First-principles data

Crystal, Space group, Case, Theory, Remark, Result
(0 1 0)-oriented Ba3NF3 surface, No. 11, 6.0 Å thick layer, r²SCAN, -, electron affinity 1.72 eV
(1 0 0)-oriented LaMn2GeSi surface, No. 107, 8.0 Å thick layer, PBEsol, -, net moment 0.85 μB per atom
CrRh3, Pm-3m, "(311) surface, 4.5 Å film", PBEsol, doubtful, net moment 0.12 μB per atom
SnGe5Si8, No. 160, "neutral silicon vacancy (site 8 of 8), relative to the pure elements, supercell of 42 atoms", SevenNet-0 (machine-learned potential), doubtful: a label or description may not fit the structure that was computed, defect formation energy 2.11 eV
Y3Zr3TaN8, No. 166, "neutral native yttrium interstitial, supercell of 60 atoms", OFR2, doubtful, density of states within about 0.4 eV of the Fermi level 0.162 states/eV per atom
TiV2Mo, F-43m, "(110) surface, 4.3 Å film", HSEsol+SOC, doubtful: it includes the strain energy of another functional's geometry, surface energy 2.57 J/m²
(10-10)-oriented wurtzite boron phosphide surface, -, 8.3 Å thick layer, r²SCAN, -, electron affinity 4.39 eV
Lu2ZnO4, No. 12, "zirconium incorporated on the lutetium sublattice (site 2 of 2), 1 out of 8", r²SCAN, doubtful: it includes the strain energy of another functional's geometry, substitution energy 0.86 eV
PdSbF6, No. 225, -, WC, -, energy of formation -1.72 eV per atom
La3PdCu3, No. 5, "barium incorporated on the lanthanum sublattice (12-fold site), 1 out of 15", HSE06, -, density of states within about 0.4 eV of the Fermi level 0.668 states/eV per atom
In4Se3S2, No. 12, -, r2SCAN+SOC, doubtful: it includes the strain energy of another functional's geometry, energy of formation -0.64 eV per atom
ordered In0.8Al0.2P0.8Sb0.2, No. 119, -, PBEsol, -, volume 25.9 Å³ per atom
Sr3Sc2Cu2O5Se2, No. 139, "sulfur incorporated on the selenium sublattice, 1 out of 4", optB88-vdW, doubtful: it includes the strain energy of another functional's geometry, substitution energy -0.50 eV
Au2AgZn, No. 123, -, r2SCAN+SOC, -, volume 16.4 Å³ per atom
ordered Mg0.5Cd0.5S0.5Se0.5, No. 31, -, HSE06, -, lattice constant a 4.178 Å; lattice constant b 7.284 Å; lattice constant c 6.760 Å; density 3.999 g/cm³; mean distance to the nearest neighbour 2.521 Å; shortest distance between two atoms 2.477 Å
CsNa2F3, No. 71, -, PBEsol, -, elastic Debye temperature 275.3 K